cadmium tin magnesium oxide (CdSnMg2O4) (space group Pmm2) | DFT (PBEsol) | ΔE_f -1.65 eV/atom
intermetallic Nb2IrCo (space group R-3m) | BLYP | average DOS within approximately ±0.4 eV of the Fermi level 1.503 states/eV per atom | maximum local spin moment 1.137 Bohr magnetons
calcium magnesium oxide (Ca3MgO) (space group Pm-3m) | DFT (PBEsol) | ΔE_f -1.20 eV/atom
BaFeCoP2O8 (space group R3) | OFR2 | calculated VBM–CBM gap 0.59 eV
Cd2Zn2S3Se (space group P3m1) | DFT-LDA | m_h* (harmonic average over directions) 0.281 m_0
Sc3As2Se (space group P63/mmc) | LAK | average DOS within approximately ±0.4 eV of the Fermi level 0.307 states/eV per atom
intermetallic MgSc3Cu2 (space group P4/mmm) | DFT-LDA | average DOS within approximately ±0.2 eV of the Fermi level 0.791 states/eV per atom
copper germanide (Cu5Ge) (space group C2/m) | DFT (PBEsol) | volume per atom 11.8 Å³ per atom